Crystal & Symmetry & Case & Theory & Result \\
\hline
Ba4CuPdO6 & #12 & - & mTASK & DOS within ~0.4 eV of E_F 0.147 states/eV per atom \\
CoNi2Cu & P4/mmm & - & LDA & DOS within ~0.4 eV of E_F 1.085 states/eV per atom; spin polarization near E_F -50.10 %; maximum site-projected spin moment 1.606 Bohr magnetons \\
Nb8Ag3Pd & #12 & - & r2SCAN & DOS within ~0.4 eV of E_F 0.629 states/eV per atom; highest phonon frequency at q = 0 for the cell used in the calculation 246.1 cm-1; Nb2Pd–Nb2Ag mixing energy (Fmmm endmembers as reference) -1.555 meV per atom \\
FePtNi10 & C2/m & - & LDA & DOS within ~0.4 eV of E_F 1.349 states/eV per atom; spin polarization near E_F -54.39 %; maximum site-projected spin moment 2.915 Bohr magnetons \\
Ca3GaO & #221 & - & AM05 & DOS within ~0.4 eV of E_F 0.564 states/eV per atom \\
Ti3FeIrGa3 & #174 & - & r2SCAN & DOS within ~0.4 eV of E_F 0.513 states/eV per atom; highest phonon frequency at q = 0 for the cell used in the calculation 304.7 cm-1; Ti3Ir2Ga3–Ti3Fe2Ga3 mixing energy (P-62m endmembers as reference) -13.79 meV per atom \\
W3Ta2Mo7 & #71 & - & HISS & DOS within ~0.4 eV of E_F 0.343 states/eV per atom \\
Cr4In & P-1 & - & r2SCAN & DOS within ~0.4 eV of E_F 0.726 states/eV per atom; highest phonon frequency at q = 0 for the cell used in the calculation 317.7 cm-1 \\
Ir3Si2 & #12 & - & AM05 & DOS within ~0.4 eV of E_F 0.228 states/eV per atom \\
NiPt3Al8 & #221 & - & PBEsol & DOS within ~0.4 eV of E_F 0.408 states/eV per atom \\
Ta4Cu3AgAl4 & #10 & - & HSEsol & DOS within ~0.4 eV of E_F 0.390 states/eV per atom; TaCuAl–TaAgAl mixing energy (Imma endmembers as reference) 3.312 meV per atom \\
Ti3Sn2S5Se5 & P3m1 & at 6 GPa & r2SCAN+SOC & DOS within ~0.4 eV of E_F 0.229 states/eV per atom \\